Simulation summary

[r2SCAN] FePtNi, (100) film, about 8 Å thick (on the ordered crystal's own axes), with Mn for the outermost Fe: density of states within about 0.2 eV of the Fermi energy = 0.625 states/eV per atom, near-E_F spin polarization = -47.79 %, largest local magnetic moment (spin contribution) = 3.997 Bohr magnetons
[PET-OMAD-S (machine-learned potential)] PtTi2ScN (I4/mcm, No. 140): lowest ω_opt(Γ) (< 0 if imaginary) = 78.80 cm^-1
[HSE06] KCd2Zn2As3 (R-3m), (11-20) surface, 6.3 Å film: mean nearest-neighbour (NN) spacing = 2.625 angstrom, film thickness measured between the outermost atomic centers = 4.906 angstrom, shortest nearest-neighbor distance = 2.370 angstrom
[HSE06] FrScSe2 (P63/mmc), (11-20) surface, 8.0 Å film: calculated band gap = 2.78 eV
[r2SCAN] AgCu4 (I4/mmm), (110) surface, 5.6 Å film: work function Φ = 4.54 eV
[r2SCAN] Ni4Pt3Co (Cm, No. 8), Al atom occupying a Pt lattice site (AlPt) (site 3 of 3), sublattice concentration 1/12: density of states within about 0.4 eV of the Fermi energy = 0.924 states/eV per atom, near-E_F spin polarization = -64.69 %, total spin magnetic moment of the cell = 23.28 Bohr magnetons, largest local magnetic moment (spin contribution) = 2.125 Bohr magnetons
[LDA] ZnRhSb (F-43m, No. 216), Si atom occupying a Sb lattice site (SiSb), sublattice concentration 1/8: density of states within about 0.4 eV of the Fermi energy = 0.552 states/eV per atom
[SevenNet-l3i5 (machine-learned potential)] Ge7Si5C2 (R3m), neutral Si vacancy (next to 4 Ge), 42-atom cell, from the pure elements: formation energy E_f = 0.77 eV
[r2SCAN] Mg2NaRbP2 (P4mm, No. 99), Ba atom occupying a Rb lattice site (BaRb), sublattice concentration 1/8: unit cell dimension a = 4.373 angstrom, lattice constant c = 7.859 angstrom, average bond length at the dopant site (13 nearest neighbors) = 3.662 angstrom, volume change per atom = -0.586 %
[r2SCAN] W2CrNb2 (C2/m, No. 12): mean Cr–neighbor distance (8 nearest neighbors) = 2.720 angstrom, mean Nb–neighbor distance (8 nearest neighbors) = 2.766 angstrom
[optB88-vdW] Ru3NbGe2 (P4/mmm, No. 123), (101) facet, 11.4 Å thick (remark: doubtful: it includes the strain energy of another functional's geometry): specific surface energy = 1.89 J/m²
[HSE06] Sn3CdSe4 (R-3m, No. 166), (10-10) facet, 4.8 Å thick (remark: doubtful: the cells may differ in a second way, such as a distortion that only some of them made, so their differences needn't come from the stated change): calculated band gap = 0.76 eV